Calculated properties

LaAu9Bi2 (space group R-3m) by DFT (r2SCAN) => La 5d partial density of states at the Fermi level per eV per La atom 1.09, La 4f partial density of states at the Fermi level per eV per La atom 0.11, Au 5d partial density of states at the Fermi level per eV per Au atom 0.094, Bi 6s partial density of states at the Fermi level per eV per Bi atom 0.020, Bi 6p partial density of states at the Fermi level per eV per Bi atom 0.49
intermetallic Mg6PdAg3 (space group P21/m, no. 11) by DFT (r2SCAN) => Pd 4d partial density of states at the Fermi level per eV per Pd atom 0.12, Ag 4d partial density of states at the Fermi level per eV per Ag atom 0.024
LaRh4As3 (space group P4/mmm) by DFT (r2SCAN) => La 5d partial density of states at the Fermi level per eV per La atom 0.74, La 4f partial density of states at the Fermi level per eV per La atom 0.12, Rh 4d partial density of states at the Fermi level per eV per Rh atom 0.43, As 4s partial density of states at the Fermi level per eV per As atom 0.040, As 4p partial density of states at the Fermi level per eV per As atom 0.26
intermetallic Mg2ZnGa9 (space group P4/mmm, no. 123) by DFT (r2SCAN) => Zn 3d partial density of states at the Fermi level per eV per Zn atom 0.011, Ga 4s partial density of states at the Fermi level per eV per Ga atom 0.11, Ga 4p partial density of states at the Fermi level per eV per Ga atom 0.25
intermetallic Ba2Mg3Ga2 (space group C2/m, no. 12) by DFT (r2SCAN) => Ba 5d partial density of states at the Fermi level per eV per Ba atom 0.74, Ga 4s partial density of states at the Fermi level per eV per Ga atom 0.047, Ga 4p partial density of states at the Fermi level per eV per Ga atom 0.63
intermetallic Sc3AgGa5 (space group P-62m, no. 189) by DFT (r2SCAN) => Sc 3d partial density of states at the Fermi level per eV per Sc atom 0.73, Ag 4d partial density of states at the Fermi level per eV per Ag atom 0.12, Ga 4s partial density of states at the Fermi level per eV per Ga atom 0.093, Ga 4p partial density of states at the Fermi level per eV per Ga atom 0.21
Pd14AuGe (palladium gold germanide) (space group Amm2, no. 38) by DFT (r2SCAN) => Pd 4d partial density of states at the Fermi level per eV per Pd atom 1.26, Au 5d partial density of states at the Fermi level per eV per Au atom 0.23, Ge 4s partial density of states at the Fermi level per eV per Ge atom 0.12, Ge 4p partial density of states at the Fermi level per eV per Ge atom 0.24
Er5Ni3Al3Ge4 (space group Pmmn) by DFT (r2SCAN) => Er 5d partial density of states at the Fermi level per eV per Er atom 0.29, Ni 3d partial density of states at the Fermi level per eV per Ni atom 0.21, Al 3p partial density of states at the Fermi level per eV per Al atom 0.12, Ge 4s partial density of states at the Fermi level per eV per Ge atom 0.007, Ge 4p partial density of states at the Fermi level per eV per Ge atom 0.096
intermetallic CaCu2In5 (space group Immm, no. 71) by DFT (r2SCAN) => Ca 3d partial density of states at the Fermi level per eV per Ca atom 0.22, Cu 3d partial density of states at the Fermi level per eV per Cu atom 0.059, In 5s partial density of states at the Fermi level per eV per In atom 0.067, In 5p partial density of states at the Fermi level per eV per In atom 0.23
intermetallic PdCuZnAl (space group P4mm, no. 99) by DFT (r2SCAN) => Pd 4d partial density of states at the Fermi level per eV per Pd atom 0.19, Cu 3d partial density of states at the Fermi level per eV per Cu atom 0.073, Zn 3d partial density of states at the Fermi level per eV per Zn atom 0.008, Al 3p partial density of states at the Fermi level per eV per Al atom 0.30
LaPtGe (lanthanum platinum germanide) (space group Imm2, no. 44) by DFT (r2SCAN) => La 5d partial density of states at the Fermi level per eV per La atom 0.55, La 4f partial density of states at the Fermi level per eV per La atom 0.071, Pt 5d partial density of states at the Fermi level per eV per Pt atom 0.11, Ge 4s partial density of states at the Fermi level per eV per Ge atom 0.027, Ge 4p partial density of states at the Fermi level per eV per Ge atom 0.22
ScNi5Si2 (scandium nickel silicide) (space group Immm, no. 71) by DFT (r2SCAN) => Sc 3d partial density of states at the Fermi level per eV per Sc atom 0.46, Ni 3d partial density of states at the Fermi level per eV per Ni atom 0.49, Si 3p partial density of states at the Fermi level per eV per Si atom 0.27
CuRh(SO4)2 (space group C2/m, no. 12) by DFT (r2SCAN) => Cu 3d partial density of states at the Fermi level per eV per Cu atom 0.64, Rh 4d partial density of states at the Fermi level per eV per Rh atom 0.15, S 3p partial density of states at the Fermi level per eV per S atom 0.007, O 2p partial density of states at the Fermi level per eV per O atom 0.018
intermetallic Sc4NiIr3 (space group I4/mmm, no. 139) by DFT (r2SCAN) => Sc 3d partial density of states at the Fermi level per eV per Sc atom 0.25, Ni 3d partial density of states at the Fermi level per eV per Ni atom 0.55, Ir 5d partial density of states at the Fermi level per eV per Ir atom 0.25
intermetallic Pt3In2Ga2 (space group C2/m, no. 12) by DFT (r2SCAN) => Pt 5d partial density of states at the Fermi level per eV per Pt atom 0.20, In 5s partial density of states at the Fermi level per eV per In atom 0.084, In 5p partial density of states at the Fermi level per eV per In atom 0.26, Ga 4s partial density of states at the Fermi level per eV per Ga atom 0.057, Ga 4p partial density of states at the Fermi level per eV per Ga atom 0.25
CaPd4In6 (space group P-6m2) by DFT (r2SCAN) => Ca 3d partial density of states at the Fermi level per eV per Ca atom 0.30, Pd 4d partial density of states at the Fermi level per eV per Pd atom 0.20, In 5s partial density of states at the Fermi level per eV per In atom 0.082, In 5p partial density of states at the Fermi level per eV per In atom 0.32
intermetallic TiPt5Ga (space group P4/mmm, no. 123) by DFT (r2SCAN) => Ti 3d partial density of states at the Fermi level per eV per Ti atom 0.20, Pt 5d partial density of states at the Fermi level per eV per Pt atom 0.35, Ga 4s partial density of states at the Fermi level per eV per Ga atom 0.018, Ga 4p partial density of states at the Fermi level per eV per Ga atom 0.11
Mg6VH16 (magnesium vanadium hydride) (space group Fm-3m, no. 225) by DFT (r2SCAN) => V 3d partial density of states at the Fermi level per eV per V atom 0.035, H 1s partial density of states at the Fermi level per eV per H atom 0.065
Pd12Ag3Al (space group P4/mmm) by DFT (r2SCAN) => Pd 4d partial density of states at the Fermi level per eV per Pd atom 1.16, Ag 4d partial density of states at the Fermi level per eV per Ag atom 0.094, Al 3p partial density of states at the Fermi level per eV per Al atom 0.19
intermetallic Sr3Pd3Al (space group C2/m, no. 12) by DFT (r2SCAN) => Sr 4d partial density of states at the Fermi level per eV per Sr atom 0.39, Pd 4d partial density of states at the Fermi level per eV per Pd atom 0.15, Al 3p partial density of states at the Fermi level per eV per Al atom 0.69
TiCrCo (space group Amm2) by DFT (r2SCAN) => Ti 3d partial density of states at the Fermi level per eV per Ti atom 0.75, Cr 3d partial density of states at the Fermi level per eV per Cr atom 0.73, Co 3d partial density of states at the Fermi level per eV per Co atom 0.93
YNiSb (yttrium nickel antimonide) (space group P63/mmc, no. 194) by DFT (r2SCAN) => Y 4d partial density of states at the Fermi level per eV per Y atom 0.75, Ni 3d partial density of states at the Fermi level per eV per Ni atom 0.20, Sb 5s partial density of states at the Fermi level per eV per Sb atom 0.002, Sb 5p partial density of states at the Fermi level per eV per Sb atom 0.11
Ba3Fe2ScO8 (barium iron scandium oxide) (space group P2/c, no. 13) by r²SCAN+U => Ba 5d partial density of states at the Fermi level per eV per Ba atom 0.030, Fe 3d partial density of states at the Fermi level per eV per Fe atom 0.46, Sc 3d partial density of states at the Fermi level per eV per Sc atom 0.050, O 2p partial density of states at the Fermi level per eV per O atom 0.44
CoPtGe (cobalt platinum germanide) (space group P21/m, no. 11) by DFT (r2SCAN) => Co 3d partial density of states at the Fermi level per eV per Co atom 0.80, Pt 5d partial density of states at the Fermi level per eV per Pt atom 0.22, Ge 4s partial density of states at the Fermi level per eV per Ge atom 0.038, Ge 4p partial density of states at the Fermi level per eV per Ge atom 0.22
Pd2CuAu (space group R3m) by DFT (r2SCAN) => Pd 4d partial density of states at the Fermi level per eV per Pd atom 0.76, Cu 3d partial density of states at the Fermi level per eV per Cu atom 0.16, Au 5d partial density of states at the Fermi level per eV per Au atom 0.068
Mo2Rh3Ir3 (space group Amm2) by DFT (r2SCAN) => Mo 4d partial density of states at the Fermi level per eV per Mo atom 0.69, Rh 4d partial density of states at the Fermi level per eV per Rh atom 0.70, Ir 5d partial density of states at the Fermi level per eV per Ir atom 0.52
Ti2Nb (space group P21/m) by DFT (r2SCAN) => Ti 3d partial density of states at the Fermi level per eV per Ti atom 1.08, Nb 4d partial density of states at the Fermi level per eV per Nb atom 0.87
intermetallic La2ZnIn2 (space group C2/m, no. 12) by DFT (r2SCAN) => La 5d partial density of states at the Fermi level per eV per La atom 0.76, La 4f partial density of states at the Fermi level per eV per La atom 0.063, Zn 3d partial density of states at the Fermi level per eV per Zn atom 0.009, In 5s partial density of states at the Fermi level per eV per In atom 0.016, In 5p partial density of states at the Fermi level per eV per In atom 0.31
intermetallic Cu3ZnGa (space group Cmcm, no. 63) by DFT (r2SCAN) => Cu 3d partial density of states at the Fermi level per eV per Cu atom 0.097, Zn 3d partial density of states at the Fermi level per eV per Zn atom 0.011, Ga 4s partial density of states at the Fermi level per eV per Ga atom 0.077, Ga 4p partial density of states at the Fermi level per eV per Ga atom 0.49
CoPd6Au (space group P4/mmm) by DFT (r2SCAN) => Co 3d partial density of states at the Fermi level per eV per Co atom 1.06, Pd 4d partial density of states at the Fermi level per eV per Pd atom 0.95, Au 5d partial density of states at the Fermi level per eV per Au atom 0.23
intermetallic Nb3AuGa2 (space group Cmmm, no. 65) by DFT (r2SCAN) => Nb 4d partial density of states at the Fermi level per eV per Nb atom 0.63, Au 5d partial density of states at the Fermi level per eV per Au atom 0.10, Ga 4s partial density of states at the Fermi level per eV per Ga atom 0.012, Ga 4p partial density of states at the Fermi level per eV per Ga atom 0.099
intermetallic LaTi2Rh2 (space group I4/mmm, no. 139) by DFT (r2SCAN) => La 5d partial density of states at the Fermi level per eV per La atom 1.05, La 4f partial density of states at the Fermi level per eV per La atom 0.091, Ti 3d partial density of states at the Fermi level per eV per Ti atom 1.28, Rh 4d partial density of states at the Fermi level per eV per Rh atom 0.20